## OH⁻-induced rupture of the Si–C bond of Si(OH)3-CH2SiH3 (a molecular model of SiC or SiCO) in aqueous media, associative pathway, 4 additional explicit waters, etchant concentration 1 mol/L
ωB97M-V/C-PCM//B3LYP-D4 results
remark: this method missed its lab check; B3LYP-D4 and ωB97M-V disagree, so the saddle may be misplaced
ΔG‡(25 °C, largest rise from reactants or any earlier minimum): 100.9 kJ mol⁻¹
log10(k_Eyring/s⁻¹) per bond at 25 °C with 1 mol/L etchant: -4.9

## clean amorphous InGaZnO4, C atom (in C6H15InN; bonded to 3 H and N; one of 2 alike) of reacted (3-dimethylaminopropyl)dimethylindium (split into C6H15InN (on O) and CH3 (on In)), at a coverage of 0.86/nm²
HSE06 ΔSCF on r2SCAN+rVV10 geometries results
remark: not checked against measurements; one small patch, and a learned potential made the glass; other products may be lower
core-level C 1s binding-energy shift (relative to C bonded to 3 H and N in gaseous InMe2(dmp)): 0.09 eV

## dangling bond of Ge3≡Ge• type near the Ge(001)/GeO2 interface (model 2), at a depth of 2.3 Å in the Ge from interface 1
r²SCAN results
remark: one site in one model; shallow levels aren't counted
charge state of lowest formation energy over the whole Ge band gap: -1 e

## Pb single atom on pristine GaSe monolayer, free-standing
r2SCAN+rVV10 results
remark: this method missed its lab check
adsorption energy at the most stable site, relative to the isolated atom (positive = bound): 0.78 eV
lowest-energy-site energy with respect to bulk lead: 2.32 eV

## amorphous SiOCN with 11 at.% H (Si40O40N18C10H14 model), reaction Si-C + NH3 → Si-NH2 + H-C of one molecule with one Si-C bond, at one 1.98 Å bond picked for a low transition state and for a low product, with the attacked Si bonded to 2 O, 1 N and 1 C, and the leaving C to 2 H and 2 Si at angles of 97°, 109° and 140° to the bond
r2SCAN on r2SCAN+rVV10 geometries results
remark: barely checked against measurements; the glass is a bond-switching model; other bonds change too; probably about 0.2 eV too low, to judge by coupled cluster on molecules; includes the molecule's move from another atom, where it may react more easily
barrier height from the molecule's lowest-energy configuration adjacent to the bond: 0.58 eV

## wet chemical oxidation of the Si-Si bond of SiH(SiH3)2-SiH3 (Si cluster model) with aqueous H2O2, stepwise oxidative pathway, 1 M etchant, 3 added explicit waters
PBE0-D3(BJ)/SMD//B3LYP-D4 results
remark: this method missed its lab check; in ωB97M-V/SMD it lies below a neighboring minimum, so is no barrier from that side
free energy of TS1 with respect to the isolated reactants at 25 °C (Si–O formation with 2 H transfers): 93.1 kJ mol⁻¹

## monoclinic HfO2 in P21/c, Sr substitutional on Hf, total magnetic moment 0 μB for q = 0 and 1 μB for q = -1, metastable configuration at q = -1
r²SCAN results
remark: one charge is never the lowest (negative U); one vibration describes it poorly; such values missed their lab check
effective vibrational quantum ħΩ at charge 0 along the generalized coordinate Q between charge states 0 and -1: 50 meV
Huang–Rhys factor S for relaxation in charge state -1 from the geometry of charge state 0: 110
effective vibrational quantum ħΩ at charge -1 along the generalized coordinate Q between charge states 0 and -1: 35 meV

## dissociative ionization of gaseous TeO(OH) by electron impact to give TeO + OH⁺ + 2 e⁻
PBE0-D3(BJ)//ωB97X-D3(BJ) results
remark: not checked against measurements
thermochemical threshold Eth(0 K): 15.63 eV